Computed values

At the PBEsol on r2SCAN+rVV10 geometries level, perovskite SrTiO3 with 3 Ba for Sr in 4 formula units (lowest arrangement found, (001) film at -3% biaxial strain, space group P4mm, pseudocubic axes a ≤ b) (remark: not checked against measurements; for one orientation of the dopants) shows a mean Born effective charge of Ba along a of 2.76 e, a mean Born effective charge of Ba along b of 2.76 e, a mean Born effective charge of Ba along c of 2.90 e, a mean Born effective charge of Sr along a of 2.56 e, a mean Born effective charge of Sr along b of 2.56 e and a mean Born effective charge of Sr along c of 2.71 e. At the PBEsol on r2SCAN+rVV10 geometries level, perovskite BaTiO3 with 1 N for O and 1 F for O in 8 formula units (lowest arrangement found, stress-free, space group Cm, pseudocubic axes a ≤ b ≤ c) (remark: not checked against measurements) shows a mean Born effective charge of Ba along a of 2.75 e, a mean Born effective charge of Ba along b of 2.75 e, a mean Born effective charge of Ba along c of 2.86 e, a mean Born effective charge of Ti along a of 6.52 e, a mean Born effective charge of Ti along b of 6.52 e and a mean Born effective charge of Ti along c of 5.53 e.